First-principles data

* ordered ReS1.25Se0.75 (space group No. 8): PBE+D3(BJ) E_form -0.37 eV per atom